{"compound": "PdSiSe3", "space_group": "C2/m, #12", "method": "r2SCAN+rVV10", "me* [m0]": 0.44}
{"compound": "C4H6CuO6", "space_group": "P2_1/c, #14", "method": "r2SCAN+rVV10", "me* [m0]": 17.00}
{"compound": "KBiCuCl6", "space_group": "C2, #5", "method": "r2SCAN+rVV10", "me* [m0]": 6.90}
{"compound": "Gd2HfS5", "space_group": "Pnma, #62", "method": "r²SCAN", "me* [m0]": 0.88}
{"compound": "SrSe2O5", "space_group": "P-1", "method": "r²SCAN", "me* [m0]": 3.60}
{"compound": "Rb4Mg3H10", "space_group": "I4/mmm, #139", "method": "r²SCAN", "me* [m0]": 0.71}
{"compound": "Cs2RbTaTe4", "space_group": "I-42m, #121", "method": "r2SCAN+rVV10", "me* [m0]": 0.90}
{"compound": "KAgPO4", "space_group": "Pna21", "method": "r²SCAN", "me* [m0]": 2.30}
{"compound": "C16H18O2", "space_group": "C2/c", "method": "r2SCAN+rVV10", "me* [m0]": 2.00}
{"compound": "C2H7FeO8P", "space_group": "P2_1/c, #14", "method": "r2SCAN+U+rVV10", "me* [m0]": 20.00}
{"compound": "Sc2(CN2)3", "space_group": "R-3c, #167", "method": "r²SCAN", "me* [m0]": 2.10}
{"compound": "SrZnAsBr", "space_group": "R-3m, #166", "method": "r2SCAN+rVV10", "me* [m0]": 0.15}
{"compound": "KLiCdS2", "space_group": "C2/m", "method": "r2SCAN+rVV10", "me* [m0]": 0.31}
{"compound": "TlAg2InCl6", "space_group": "R3, #146", "method": "r2SCAN+rVV10", "me* [m0]": 1.20}
{"compound": "Rb2SrCeO4", "space_group": "P2/m, #10", "method": "r²SCAN", "me* [m0]": 36.00}
{"compound": "Cs3NaZn2F8", "space_group": "P-3m1, #164", "method": "r²SCAN", "me* [m0]": 0.54}
{"compound": "Ta2CoRhSn2", "space_group": "Pm", "method": "r²SCAN", "me* [m0]": 1.50}
{"compound": "EuMgH4", "space_group": "Cmc21", "method": "r²SCAN", "me* [m0]": 0.90}
{"compound": "C4H4N2NiO10V4", "space_group": "Cmcm, #63", "method": "r2SCAN+rVV10", "me* [m0]": 4.50}
{"compound": "RbCu2ZrCl8", "space_group": "P-1, #2", "method": "r2SCAN+rVV10", "me* [m0]": 14.00}
{"compound": "C16H16N2O2Pd", "space_group": "P2_1/c, #14", "method": "r2SCAN+rVV10", "me* [m0]": 5.20}
{"compound": "Sr2InNbO6", "space_group": "C2/m, #12", "method": "r²SCAN", "me* [m0]": 0.90}
{"compound": "Na4PbSi2S6", "space_group": "C2, #5", "method": "r²SCAN", "me* [m0]": 0.73}
{"compound": "K2CdNpSe4", "space_group": "P2/m, #10", "method": "r2SCAN+rVV10", "me* [m0]": 14.00}
{"compound": "PtS2", "space_group": "P2_1/c, #14", "method": "r2SCAN+rVV10", "me* [m0]": 0.68}
{"compound": "Mg14ZnFeO16", "space_group": "P4/mmm, #123", "method": "r2SCAN+U", "me* [m0]": 0.44}
{"compound": "AgCuCdCl4", "space_group": "Imma, #74", "method": "r²SCAN", "me* [m0]": 0.34}
{"compound": "K3Tl3PbO8", "space_group": "R-3m, #166", "method": "r²SCAN", "me* [m0]": 0.37}
{"compound": "ordered Sb2Se1.5S1.5", "space_group": "P2_1/m, #11", "method": "r2SCAN+rVV10", "me* [m0]": 0.45}
{"compound": "Tl2ZnSnBr6", "space_group": "R-3, #148", "method": "r2SCAN+rVV10", "me* [m0]": 0.37}
{"compound": "ordered Hg0.5Cd0.5S", "space_group": "P-4m2, #115", "method": "r2SCAN+rVV10", "me* [m0]": 0.09}
{"compound": "CsTc3Se4Br2", "space_group": "P2_1/c, #14", "method": "r2SCAN+rVV10", "me* [m0]": 1.60}